Computed values

CH$_{3}$I/NiAl(110) with mixed Al/Ni termination was studied in r²SCAN+rVV10//rev-vdW-DF2 (remark: the same calculation in rev-vdW-DF2 missed its lab check on binding energies), where its free energy of adsorption with harmonic vibrational contributions at 200 °C and 10 Pa equals 0.51 eV, its free energy of adsorption with harmonic vibrational contributions at 300 °C and 10 Pa equals 0.72 eV and its free energy of adsorption with harmonic vibrational contributions at 400 °C and 10 Pa equals 0.93 eV. Within rev-vdW-DF2, CpH* on NiSi(111) (Ni/Si termination) (remark: this method missed its lab check on binding energies) is found to have a free energy of adsorption with harmonic vibrational contributions at 200 °C and 10 Pa of -0.51 eV, a free energy of adsorption with harmonic vibrational contributions at 300 °C and 10 Pa of -0.21 eV and a free energy of adsorption with harmonic vibrational contributions at 400 °C and 10 Pa of 0.09 eV. Within optB88-vdW//rev-vdW-DF2, Mo(PhEt)2 adsorbed on Mo(321) (PhEt: ethylbenzene) (remark: the same calculation in rev-vdW-DF2 missed its lab check on binding energies) is found to have a free energy of adsorption with harmonic vibrational contributions at 200 °C and 10 Pa of -4.28 eV, a free energy of adsorption with harmonic vibrational contributions at 300 °C and 10 Pa of -3.99 eV and a free energy of adsorption with harmonic vibrational contributions at 400 °C and 10 Pa of -3.71 eV. CH$_{3}$CHNCH$_{3}$/IrAl(110) with mixed Al/Ir termination was studied in optB88-vdW//rev-vdW-DF2 (remark: the same calculation in rev-vdW-DF2 missed its lab check on binding energies), where its free energy of adsorption with harmonic vibrational contributions at 200 °C and 10 Pa equals 0.01 eV, its free energy of adsorption with harmonic vibrational contributions at 300 °C and 10 Pa equals 0.30 eV and its free energy of adsorption with harmonic vibrational contributions at 400 °C and 10 Pa equals 0.60 eV.